Relaxed structures from a DFT study of the etch step (*O)3Si(NH2) + H2O(g) → (*O)3Si(OH) + NH3(g) (H2O replacing NH2) on α-cristobalite SiO2(101) with 4.9 NH2 per nm²

They can include metastable forms, forms that only their symmetry keeps from distorting, and reference structures, such as a clean host or a free molecule. Many lattices were held, and may come from another functional. Learned potentials proposed many of the starting structures, and made any amorphous part.

A slab (23 H, 7 N, 57 O and 32 Si atoms), relaxed in r2SCAN+rVV10 with the first 40 atoms held:
119
Lattice="12.8567 0 0 -2.0524 12.6918 0 0 0 25" pbc="T T F"
H 7.08 2.814 6
H 3.353 5.987 6
H -0.375 9.16 6
H 8.755 12.333 6
H 1.73 0.184 6.474
H 10.859 3.357 6.474
H 7.132 6.53 6.474
H 3.405 9.703 6.474
O 5.86 1.102 7.332
O 2.133 4.275 7.332
O 11.262 7.448 7.332
O 7.535 10.621 7.332
Si 6.589 2.542 7.355
Si 2.862 5.715 7.355
Si -0.866 8.888 7.355
Si 8.264 12.061 7.355
Si 2.254 0.295 7.843
O 9.267 0.518 7.774
Si 11.383 3.467 7.843
O 5.539 3.691 7.774
Si 7.656 6.64 7.843
O 1.812 6.864 7.774
Si 3.929 9.813 7.843
O 10.941 10.037 7.774
O 0 2.816 7.898
O 9.129 5.989 7.898
O 5.402 9.162 7.898
O 1.675 12.335 7.898
Si 5.232 0.017 8.345
O 2.383 1.84 8.29
Si 1.505 3.19 8.345
O 11.512 5.013 8.29
Si 10.634 6.363 8.345
O 7.785 8.186 8.29
Si 6.907 9.536 8.345
O 4.058 11.358 8.29
O 7.806 2.577 8.414
O 4.078 5.75 8.414
O 0.351 8.923 8.414
O 9.481 12.096 8.414
Si 9.105 1.721 8.847
O 10.409 2.675 8.868
Si 5.376 4.892 8.851
O 6.681 5.847 8.868
Si 1.648 8.066 8.851
O 2.957 9.016 8.867
Si 10.779 11.238 8.853
O -0.773 12.192 8.867
O 5.274 0.645 9.833
O 1.537 3.825 9.824
O 10.669 6.999 9.825
O 6.943 10.162 9.832
O 8.902 1.149 10.344
O 5.17 4.322 10.35
O 1.434 7.498 10.349
O 10.566 10.674 10.352
Si 4.64 0.373 11.291
O 0.149 2.168 11.321
Si 0.936 3.583 11.297
O 9.289 5.342 11.323
Si 10.07 6.76 11.298
O 5.579 8.479 11.323
Si 6.347 9.902 11.302
O 1.815 11.645 11.253
O -0.084 4.785 11.647
O 9.043 7.958 11.645
O 3.624 1.573 11.654
O 5.307 11.086 11.663
Si 9.47 1.324 11.847
Si 5.737 4.466 11.858
O 3.482 7.001 11.948
Si 2.012 7.662 11.851
Si -1.715 10.838 11.858
O 10.935 0.668 11.988
O 7.217 3.832 11.97
O -0.244 10.195 11.964
O 9.583 2.873 12.297
O 5.843 6.015 12.323
O 2.148 9.214 12.291
O -1.606 12.391 12.304
O 5.825 0.373 12.403
Si 12.459 1.079 12.388
O 2.14 3.595 12.373
Si 8.732 4.251 12.382
O 11.267 6.782 12.381
Si 4.997 7.394 12.376
O 7.532 9.942 12.4
Si 1.276 10.584 12.373
O 8.451 0.539 12.838
Si 3.434 2.714 12.799
Si -0.282 5.917 12.798
Si 8.851 9.082 12.802
Si 5.113 12.253 12.767
O 4.753 3.66 12.86
O 1.024 6.876 12.867
O 10.148 10.049 12.868
N -0.182 1.745 13.944
N 8.936 4.911 13.942
N 5.178 8.06 13.944
N 1.409 11.201 13.947
H -0.37 2.737 14.075
H 8.752 5.905 14.064
H 4.849 9.014 14.063
H 1.196 12.182 14.102
N 3.173 2.007 14.322
N -0.536 5.178 14.314
N 8.599 8.347 14.319
O 4.906 11.586 14.25
H 2.251 10.964 14.456
H 2.201 1.899 14.593
H 11.343 5.075 14.572
H 7.63 8.25 14.603
H 12.349 1.218 14.742
H 8.57 4.394 14.73
H 4.841 7.498 14.716
H 5.708 11.539 14.776
H 3.759 2.258 15.103
H 0.021 5.48 15.1
H 9.2 8.582 15.093

A slab (23 H, 7 N, 57 O and 32 Si atoms), relaxed in r2SCAN+rVV10 with the first 40 atoms held:
119
Lattice="12.8567 0 0 -2.0524 12.6918 0 0 0 25" pbc="T T F"
H 7.08 2.814 6
H 3.353 5.987 6
H -0.375 9.16 6
H 8.755 12.333 6
H 1.73 0.184 6.474
H 10.859 3.357 6.474
H 7.132 6.53 6.474
H 3.405 9.703 6.474
O 5.86 1.102 7.332
O 2.133 4.275 7.332
O 11.262 7.448 7.332
O 7.535 10.621 7.332
Si 6.589 2.542 7.355
Si 2.862 5.715 7.355
Si -0.866 8.888 7.355
Si 8.264 12.061 7.355
Si 2.254 0.294 7.843
O 9.266 0.518 7.774
Si 11.383 3.467 7.843
O 5.539 3.691 7.774
Si 7.656 6.64 7.843
O 1.812 6.864 7.774
Si 3.929 9.813 7.843
O 10.942 10.037 7.774
O 0 2.816 7.898
O 9.129 5.989 7.898
O 5.402 9.162 7.898
O 1.675 12.335 7.898
Si 5.232 0.017 8.345
O 2.383 1.84 8.29
Si 1.505 3.19 8.345
O 11.512 5.013 8.29
Si 10.634 6.363 8.345
O 7.785 8.186 8.29
Si 6.907 9.536 8.345
O 4.058 11.358 8.29
O 7.806 2.577 8.414
O 4.078 5.75 8.414
O 0.351 8.923 8.414
O 9.48 12.096 8.414
Si 9.102 1.718 8.856
O 10.409 2.671 8.868
Si 5.377 4.893 8.852
O 6.681 5.848 8.868
Si 1.649 8.066 8.85
O 2.955 9.019 8.869
Si 10.781 11.239 8.854
O -0.772 12.195 8.868
O 5.261 0.674 9.812
O 1.536 3.824 9.827
O 10.666 6.998 9.826
O 6.939 10.174 9.825
O 1.439 7.499 10.349
O 8.891 1.152 10.357
O 5.169 4.327 10.351
O 10.604 10.671 10.359
Si 4.651 0.454 11.28
O 0.131 2.193 11.335
Si 0.922 3.605 11.298
O 9.285 5.351 11.338
Si 10.059 6.772 11.299
O 5.551 8.529 11.33
Si 6.336 9.944 11.298
O 1.841 11.714 11.32
O 3.614 1.642 11.616
O -0.09 4.819 11.629
O 9.037 7.975 11.636
O 5.31 11.144 11.64
Si 9.445 1.319 11.871
Si 5.731 4.498 11.859
Si 2.011 7.673 11.852
Si -1.71 10.86 11.873
O 10.919 0.676 11.995
O 7.204 3.856 11.987
O 3.481 7.022 11.973
O -0.227 10.241 12.046
O 5.861 0.507 12.348
O 9.56 2.872 12.311
O 5.845 6.052 12.301
O 2.137 9.23 12.279
O -1.617 12.416 12.303
Si 12.437 1.099 12.396
O 2.115 3.628 12.389
Si 8.725 4.259 12.397
O 11.258 6.807 12.382
Si 5 7.43 12.385
O 7.533 9.969 12.383
Si 1.314 10.62 12.389
Si 3.423 2.756 12.787
Si -0.292 5.937 12.792
Si 8.841 9.101 12.794
Si 5.079 12.286 12.771
O 8.448 0.528 12.879
O 4.73 3.714 12.866
O 1.014 6.9 12.87
O 10.148 10.06 12.868
N 5.209 8.081 13.95
N 1.639 11.271 13.946
N -0.206 1.758 13.956
N 8.941 4.917 13.957
H -0.387 2.753 14.077
H 8.754 5.909 14.087
H 4.991 9.062 14.095
H 1.389 12.25 14.091
O 4.736 11.595 14.204
N 3.18 1.991 14.292
N -0.544 5.189 14.303
N 8.596 8.356 14.308
H 3.771 11.461 14.293
H 2.206 1.894 14.565
H 11.338 5.093 14.572
H 7.621 8.267 14.578
H 12.273 1.244 14.741
H 8.594 4.391 14.747
H 4.893 7.537 14.741
H 1.324 10.728 14.741
H 3.758 2.261 15.074
H 0.033 5.459 15.085
H 9.162 8.657 15.088

A slab (23 H, 7 N, 57 O and 32 Si atoms), relaxed in r2SCAN+rVV10 with the first 40 atoms held:
119
Lattice="12.8567 0 0 -2.0524 12.6918 0 0 0 25" pbc="T T F"
H 7.08 2.814 6
H 3.353 5.987 6
H -0.375 9.16 6
H 8.755 12.333 6
H 1.73 0.184 6.474
H 10.859 3.357 6.474
H 7.132 6.53 6.474
H 3.405 9.703 6.474
O 5.86 1.102 7.332
O 2.133 4.275 7.332
O 11.262 7.448 7.332
O 7.535 10.621 7.332
Si 6.589 2.542 7.355
Si 2.862 5.715 7.355
Si -0.866 8.888 7.355
Si 8.264 12.061 7.355
Si 2.254 0.295 7.843
O 9.267 0.518 7.774
Si 11.383 3.467 7.843
O 5.539 3.691 7.774
Si 7.656 6.64 7.843
O 1.812 6.864 7.774
Si 3.929 9.813 7.843
O 10.941 10.037 7.774
O 0 2.816 7.898
O 9.129 5.989 7.898
O 5.402 9.162 7.898
O 1.675 12.335 7.898
Si 5.232 0.017 8.345
O 2.383 1.84 8.29
Si 1.505 3.19 8.345
O 11.512 5.013 8.29
Si 10.634 6.363 8.345
O 7.785 8.186 8.29
Si 6.907 9.536 8.345
O 4.058 11.358 8.29
O 7.806 2.577 8.414
O 4.078 5.75 8.414
O 0.351 8.923 8.414
O 9.481 12.096 8.414
Si 5.374 4.892 8.848
Si 10.778 11.24 8.846
Si 9.104 1.72 8.851
O 10.408 2.675 8.867
O 6.683 5.843 8.868
Si 1.65 8.065 8.853
O 2.956 9.017 8.868
O -0.773 12.192 8.867
O 5.281 0.634 9.835
O 1.543 3.823 9.826
O 10.655 6.992 9.834
O 6.964 10.165 9.829
O 8.903 1.152 10.348
O 5.141 4.322 10.341
O 10.553 10.666 10.335
O 1.451 7.494 10.353
Si 4.679 0.393 11.311
O 0.15 2.167 11.316
Si 0.945 3.576 11.299
O 9.296 5.307 11.319
Si 10.072 6.726 11.31
O 5.637 8.445 11.282
Si 6.35 9.898 11.292
O 1.82 11.683 11.32
O 3.671 1.608 11.649
O 5.296 11.069 11.632
O -0.075 4.778 11.651
O 9.043 7.902 11.72
Si 5.731 4.479 11.838
Si -1.716 10.842 11.831
Si 9.46 1.3 11.861
O 7.203 3.82 11.908
Si 2.002 7.674 11.865
O -0.254 10.174 11.924
O 10.937 0.661 11.981
O 3.481 7.039 12.006
O 9.574 2.851 12.323
O 5.865 6.032 12.277
O 2.101 9.221 12.311
O -1.594 12.393 12.271
O 5.87 0.388 12.408
Si 12.459 1.072 12.378
O 2.141 3.589 12.384
Si 8.708 4.216 12.362
O 11.265 6.756 12.397
Si 5.01 7.413 12.364
O 7.528 9.946 12.405
Si 1.249 10.602 12.385
O 8.452 0.509 12.843
Si 3.454 2.73 12.803
Si -0.276 5.899 12.806
Si 8.844 9.091 12.799
O 10.133 10.07 12.837
Si 5.126 12.201 12.787
O 4.753 3.702 12.869
O 1.022 6.866 12.875
N -0.179 1.726 13.939
N 8.839 4.878 13.94
N 5.094 8.163 13.906
N 1.391 11.263 13.93
H -0.378 2.716 14.07
H 8.337 5.751 14.079
H 1.333 12.263 14.089
H 4.714 10.571 14.211
O 5.008 11.493 14.239
N 3.205 2 14.318
N -0.54 5.171 14.324
H 6.037 8.242 14.278
N 8.542 8.387 14.337
H 2.236 1.886 14.597
H 11.347 5.093 14.61
H 4.491 7.773 14.62
H 12.325 1.197 14.726
H 8.602 4.247 14.696
H 9.292 7.796 14.681
H 1.188 10.734 14.763
H 3.804 2.226 15.096
H 0.062 5.4 15.101
H 8.305 9.046 15.07
